originally adsorbate-free Si(100) with buckled dimer rows in p(2×2) order, with 6.8 HCl nm⁻² added by adsorption, 1.18 nm² cell
functional: r²SCAN+rVV10
remark: a rebuilt layer, which a real surface needn't reach
number of broken back bonds in the cell: 6

HF-covered Ge(110):H (one H atop each top-layer Ge atom, 4.4 adsorbed HF per nm²), 1.36 nm² cell
functional: r²SCAN+rVV10
remark: a rebuilt layer, which a real surface needn't reach
number of broken back bonds in the cell: 9

S/Cu(100) with 1.0 S atoms nm⁻² adsorbed on the originally clean surface, 1.01 nm² cell
functional: r²SCAN+rVV10
number of broken back bonds in the cell: 0

clean CoSi₂(111) (Si-Co-Si trilayer at the surface) after uptake of 8.2 Cl/nm², 1.10 nm² cell
functional: r²SCAN+rVV10
number of broken back bonds in the cell: 0